{"compound": "pristine NiSi(010) in the Pnma setting with b as the smallest lattice parameter", "system": "C atom (bonded to 3 H and Si; one of 3 alike) of intact adsorbed SiMe3(NMe2), surface coverage 0.89 nm⁻²", "method": "r2SCAN on r2SCAN+rVV10 geometries", "remark": "the thin slab distorts; the surface is metastable, as it has a lower form", "ground-state partial charge on C from Bader analysis [e]": -0.82, "Bader atomic charge q(C) in the core-hole final state, hole charge counted [e]": -1.46, "increase in the adsorbate's Bader electron population with the core hole (an overestimate of the charge transfer)": 0.36, "highest minus lowest initial-state C 1s core-level shift (CLS) among like atoms [eV]": 0.32}
{"compound": "surface reaction CCN_ads → CN_ads + C_ads at the Al-terminated (110) surface of Al3Ta", "method": "optB88-vdW//rev-vdW-DF2", "remark": "the same calculation in rev-vdW-DF2 missed its lab check; the saddle has no imaginary mode on a rigid slab; the barrier may be too low, as DFT didn't follow the whole path", "energy barrier for the surface reaction from the adsorbed initial state [eV]": 2.04}
{"compound": "the reactant complex of the gas-phase reaction Al(CH3CH(CH3)O)(CH3)2 + cyclo[CH2SiH2CH2SiH2] → Al(CH2SiH2CH2SiH2OCH(CH3)2)(CH3)2", "system": "singlet; second reactant: a molecular model of a carbosilane ring of two Si; surface modeled: a low-k organosilicate", "method": "ωB97X-D3(BJ)", "silicon–oxygen distance for the bond that the reaction forms [Å]": 3.03, "MBO(Si–O) for the bond formed during the reaction": 0.00}
{"compound": "Si", "system": "nearest-neighbor Au_Si–F_i pair, M_tot = 0 μ_B at q = +2, M_tot = 1 μ_B at q = +1", "method": "HISS", "remark": "it has rearranged away from the named sites; such values missed their lab check", "relaxation energy in charge state +2, from the equilibrium geometry of charge state +1 [eV]": 0.13, "electron–phonon coupling strength (Huang–Rhys factor) in charge state +2, from the geometry of charge state +1": 10, "effective phonon frequency ħΩ for charge state +2 in the +2/+1 configuration coordinate diagram [meV]": 13, "relaxation energy in charge state +1, from the equilibrium geometry of charge state +2 [eV]": 0.12, "electron–phonon coupling strength (Huang–Rhys factor) in charge state +1, from the geometry of charge state +2": 10, "effective phonon frequency ħΩ for charge state +1 in the +2/+1 configuration coordinate diagram [meV]": 12}
{"compound": "wurtzite GaN co-doped with Zn (4.17% of cation sites) and Ta (2.08% of cation sites)", "system": "zero stress, single Ga45Zn2TaN48 SQS, monodomain state", "method": "r2SCAN", "remark": "not checked against measurements", "stiffness matrix element C11 [GPa]": 349, "stiffness matrix element C12 [GPa]": 132, "stiffness matrix element C13 [GPa]": 97, "stiffness matrix element C33 [GPa]": 380, "stiffness matrix element C44 [GPa]": 93}
{"compound": "nitrogen substituting for oxygen in amorphous indium gallium zinc oxide (In:Ga:Zn = 1:1:2)", "system": "O site originally coordinated by three Zn (1.93, 2.01, 2.11 Å) and one In (2.08 Å)", "method": "HSE06 (relaxed in HSE06)", "remark": "a learned potential made the glass; not checked against measurements, and a related check on crystals missed; the RPA puts such levels lower in energy; one site in one model", "charge-state transition level (1+/1-) under the CBM [eV]": 0.70}
{"compound": "an O vacancy near the interface of amorphous SiO2 on amorphous InGaZnO4", "system": "6.4 Å into the amorphous InGaZnO4 from interface 1", "method": "HSE06", "remark": "one site in one model; one charge is only metastable; the glass itself may hold the carrier; a nearby site is lower; a lower state of another sort isn't counted; a lower structure may be missing; this method missed its lab check", "+2/+1 trap level above the valence band edge of amorphous InGaZnO4 [eV]": 3.10, "+2/0 trap level above the valence band edge of amorphous InGaZnO4 [eV]": 2.64}
{"compound": "gas-phase reaction AlH2(NEt2) → AlH3 + EtN=CHMe", "method": "CCSD(T)//PBE0-D3(BJ)", "remark": "not checked against measurements", "reaction enthalpy change, ΔH_rxn (298 K) [kJ mol⁻¹]": 167.5}
{"compound": "gaseous Ga(SiH3)2", "system": "name: bis(silyl)gallium", "method": "binary-encounter-Bethe (BEB) theory on Hartree-Fock orbitals with an ωB97M-V threshold", "remark": "not checked against measurements", "σ_max (total electron-impact ionization) [Å²]": 12.6, "E(σ_max) for electron-impact ionization [eV]": 58}
{"compound": "the gas-phase dissociative electron attachment e⁻ + AlCl2(NCO) → AlCl2 + NCO⁻", "method": "CCSD(T)//ωB97X-D3(BJ)", "remark": "not checked against measurements", "thermodynamic threshold energy at 0 K [eV]": 1.64}
{"compound": "the reaction Ir(C2H4)2(Cp)* + O* → Ir(C2H4)2* + cyclo[CH(O)CHCHCHCH]* on Ir(111)", "method": "r2SCAN+rVV10//rev-vdW-DF2", "remark": "the same calculation in rev-vdW-DF2 missed its lab check; only an estimate, as no saddle converged", "ΔE‡ from the separately adsorbed reactants [eV]": 0.20}
{"compound": "C2H2 adsorbed on Ni(111)", "method": "RPBE//rev-vdW-DF2", "remark": "the same calculation in rev-vdW-DF2 missed its lab check on binding energies", "ΔG of adsorption at 200 °C and a pressure of 10 Pa, harmonic adsorbate model [eV]": -0.76, "ΔG of adsorption at 300 °C and a pressure of 10 Pa, harmonic adsorbate model [eV]": -0.51, "ΔG of adsorption at 400 °C and a pressure of 10 Pa, harmonic adsorbate model [eV]": -0.25}
{"compound": "Al5W", "space_group": "P6322", "system": "Al vacancy, site of multiplicity 2 and symmetry 3.2, lowest such form found", "method": "PBEsol + dilute-defect thermodynamics with r2SCAN vibrations", "remark": "the same calculation in r2SCAN missed its lab check on diffusion in compounds", "log10 of the equilibrium defect site fraction (per lattice site) at 400 °C, on-stoichiometry": -12.3, "log10 of the equilibrium defect site fraction (per lattice site) at 400 °C, 0.2 at.% Al excess": -13.6, "log10 of the equilibrium defect site fraction (per lattice site) at 400 °C, 0.2 at.% W excess": -10.9}
{"compound": "the reaction Ir(acac)(CO)2(g) + Al(CH3)3(g) → IrAl(s) + CH3C(O)CHCCH2(g) + 2/3 CH3CCH(g) + 3 CO(g) + 11/3 H2(g)", "system": "acac: acetylacetonate", "method": "ωB97M(2) with measured sublimation enthalpies and rev-vdW-DF2's formation energy of the solid", "remark": "the same calculation in ωB97M-V missed its lab check", "reaction enthalpy ΔH at T = 298 K [eV]": 4.56}
{"compound": "Pca2₁ HfO2 with 3.12% Mg on cation sites, compensated by vacancies on 1.56% of O sites", "system": "(001) thin film, in-plane biaxial strain +1%, one Hf31MgO63 quasirandom supercell, homogeneous ferroelectric switching along the Pbcm path in which O²⁻ penetrates the cation planes", "method": "LDA", "remark": "the same calculation in r2SCAN+rVV10 missed its lab check; real films switch at far lower fields", "intrinsic coercive field from the maximum slope of the switching path, forward [MV/cm]": 17.5, "Ec,int from the path's maximum slope, backward direction [MV/cm]": 17.6}
{"compound": "a-Ga2O3", "system": "Ga atom (neighbours O at 1.80, 1.89, 1.90 and 1.91 Å; nearest metal Ga at 2.89 Å; 2.92 Å from the defect) at interstitial H (charge 0; as unbonded H; nearest metals Ga at 2.6 Å, Ga at 2.9 Å, Ga at 2.9 Å, Ga at 2.9 Å and Ga at 3.0 Å)", "method": "LAK on r2SCAN geometries", "remark": "a learned potential made the glass; the structure isn't a minimum in HSE06; the isotropic part lacks core polarization; this form is never the stable one in HSE06", "Ga-69 isotropic HFCC [MHz]": -16.8, "⁶⁹Ga principal hyperfine coupling (smallest in magnitude) [MHz]": -16.0, "gallium-69 principal hyperfine parameter A of intermediate magnitude [MHz]": -16.7, "largest-magnitude principal component of the gallium-69 hyperfine interaction [MHz]": -17.5}
{"compound": "initially clean NiAl(110) after adsorption of 13.0 Br atoms per nm²", "system": "surface area of 0.92 nm² per cell", "method": "RPBE//r2SCAN+rVV10", "remark": "a rebuilt layer, which a real surface needn't reach; r2SCAN+rVV10 missed its lab check on level shifts", "work function [eV]": 5.84, "change in surface work function compared with the surface before modification [eV]": 1.22}
{"compound": "β-Si3N4", "space_group": "P63/m", "system": "B on Si's site next to interstitial H, charge -1, spin 1/2, about C1 symmetry, nucleus: Si with 4 N at 1.73 to 1.76 Å, 2.57 Å from the atom with the most spin", "method": "HSE06", "remark": "this charge is never the stable one; the isotropic part lacks core polarization", "weakest principal silicon-29 hyperfine coupling [MHz]": -2.64, "intermediate-magnitude principal value of the ²⁹Si hyperfine tensor [MHz]": -2.69, "²⁹Si principal hyperfine coupling constant of largest magnitude [MHz]": -3.87}
{"compound": "4H-SiC", "system": "nearest-neighbor F_C–O_i pair, 4H polytype, charge 0, spin 1/2, on the quasi-cubic site of C, about Cs symmetry, nucleus: Si with 1 F at 1.77 Å and 3 C at 1.84 to 1.85 Å, with the most spin, mean of 2 alike", "method": "r2SCAN on HSE06 geometries", "remark": "probably depends on the cell's size; the isotropic part lacks core polarization", "²⁹Si isotropic hyperfine coupling constant [MHz]": -68.8, "²⁹Si anisotropic hyperfine parameter b (with A∥ = a + 2b) [MHz]": -20.3}
{"compound": "the gas-phase dissociation Al(CF3)Cl2 → Al(CF3)Cl + Cl", "method": "PBE0-D3(BJ)//ωB97X-D3(BJ)", "remark": "not checked against measurements", "bond dissociation energy at 0 K [eV]": 4.85}
{"compound": "gas-phase dissociative electron attachment e⁻ + As(iPr)Cl2 → AsCl2 + iPr⁻", "method": "B2GP-PLYP-D3(BJ)//ωB97X-D3(BJ)", "remark": "not checked against measurements", "thermodynamic threshold energy at 0 K [eV]": 2.85}
{"compound": "cubic BAs", "system": "point defect Cu_i, under the most favourable growth conditions for the dopant, Δμ_Cu = -0.09 eV relative to the elemental phase", "method": "r2SCAN with HSE06 band edges + a hydrogenic model with r2SCAN's band mass", "remark": "a lower state may be missing; not checked against measurements", "defect formation energy of the 0 charge state for EF at the valence band edge [eV]": 4.56}
{"compound": "Ge(100)-(2×1):Cl with one Cl on each dimer atom", "system": "etch step (*Ge)GeCl3 + *Ge-Cl → *Ge-*Ge + GeCl4(g), where the two that stay were already bonded before the step (GeCl4 leaving, with a neighbour's Cl; once the site has reacted with 2 Cl2), surface area of 1.28 nm² per cell", "method": "HSE06-D3(BJ)//r2SCAN+rVV10", "remark": "r2SCAN+rVV10 missed its lab check on barriers; includes a rearrangement after desorption; includes the strain of a crowded layer", "overall barrier including desorption (largest rise from any state to a later one) [eV]": 0.53}
{"compound": "a shorted capacitor of wurtzite AlN (0001) between Pt(111) electrodes", "system": "10 cation planes thick, fcc Pt strained to fit the film, abrupt single-domain model", "method": "r2SCAN+rVV10", "remark": "the same calculation in HSE06 missed its lab check; an electrode reconstructed", "electron barrier Φe at the interface with negative bound polarization charge [eV]": 3.48, "electron injection barrier at the electrode to which the polarization points [eV]": 3.51, "EF − EV at the interface that the polarisation points away from [eV]": 1.46, "hole barrier height for polarization directed toward the interface [eV]": 1.42}
{"compound": "α-cristobalite SiO2(101) slab terminated by 2.4 Me3SiO and 2.4 OH groups per nm² of surface", "system": "C atom (in C4F6; bonded to 2 F and C, and to C of the surface) of reacted hexafluorobutadiene (turned into C5H3F6 (with CH3 from the slab, on Si)), surface coverage 0.61 nm⁻²", "method": "HSE06 ΔSCF on r2SCAN+rVV10 geometries", "remark": "its lab check passed, but had no case like this; one of several forms of this termination; other products may be lower", "C 1s binding energy (referenced to the vacuum level of the adsorbate-free surface, calibrated to one measured line) [eV]": 294.65}
{"compound": "gas-phase dissociative ionization e⁻ + BMe2(NMe2) → BMe(NMe2)⁺ + CH3 + 2 e⁻", "method": "CCSD(T)//ωB97X-D3(BJ)", "remark": "not checked against measurements", "thermodynamic threshold energy at 0 K [eV]": 10.02}
{"compound": "Si28B24N54C8H10 model of amorphous SiBCN with 8 at.% hydrogen", "system": "reaction B-C + H2 → B-H + H-C of one molecule with one B-C bond, at one 1.55 Å bond picked as typical, with the attacked B bonded to 2 N and 1 C, and the leaving C to 2 B and 2 Si at angles of 99°, 111° and 118° to the bond, in the product", "method": "r2SCAN+rVV10", "remark": "the glass is a bond-switching model", "distance between the attacked B and the leaving C [Å]": 2.60, "internuclear distance r between the target boron and the molecule's hydrogen atom that attacks it [Å]": 1.20, "distance between the molecule's attacking and transferred hydrogen atoms [Å]": 2.32, "internuclear distance r from the migrating H to the leaving-group C [Å]": 1.06}
{"compound": "HfO2 (amorphous)", "system": "reaction Hf-O + H2 → Hf-H + H-O of one molecule with one Hf-O bond, attack on Hf bonded to 6 O, cleaving one 1.91 Å bond to O that bridges 2 Hf at 140°, site chosen for low product energy", "method": "r2SCAN on r2SCAN+rVV10 geometries", "remark": "barely checked against measurements; a learned potential made the glass; other bonds change too; probably about 0.2 eV too low, to judge by coupled cluster on molecules; the search is unsure in glasses with a metal; includes the molecule's move from another atom, where it may react more easily; the attacked bond doesn't fully break", "barrier height from the molecule's lowest-energy configuration adjacent to the bond [eV]": 0.86}
{"compound": "the gas-phase reaction SiCl(CH3)3 + Si(CH3)(OSiH3)3 → Si(CH3)4 + SiCl(OSiH3)3", "system": "second reactant: a molecular model of a methyl; surface modeled: a low-k organosilicate", "method": "ωB97X-D3(BJ)", "r_Si–C (new bond in product 1) [Å]": 1.88, "Mayer bond order of the first product's new silicon–carbon bond": 1.12, "Si Hirshfeld charge (first product) [e]": 0.39, "Si–Cl internuclear separation for the new bond in the second-listed product [Å]": 2.06, "Mayer bond index for the Si-Cl bond formed in the second product": 1.12, "q(Si) (Hirshfeld, reaction site, second product) [e]": 0.57}
{"compound": "amorphous In2O3", "system": "O atom (bonded to 4 In at 2.16 to 2.30 Å), defect-free, quenched sample 2", "method": "r2SCAN with semicore states", "remark": "such values missed their lab check; a learned potential made the glass", "¹⁷O quadrupole coupling constant (C_Q) [MHz]": -2.15}
{"compound": "isolated system of one neutral beryllium atom and one neutral tantalum atom", "system": "lowest-energy state found, ratio of the interatomic potential to the unscreened nuclear repulsion", "method": "scalar-relativistic r2SCAN", "remark": "not checked against measurements; lacks spin-orbit coupling, which matters here", "screening function φ(2.2 Å)": -0.000760}
{"compound": "isolated system of one neutral mercury atom and one neutral lead atom", "system": "lowest state found, impact parameter b = 0, vs. Ecm", "method": "scalar-relativistic LDA", "remark": "not checked against measurements", "r_min(E = 300 eV) [Å]": 1.071, "r_min(E = 1000 eV) [Å]": 0.812, "r_min(E = 3000 eV) [Å]": 0.607}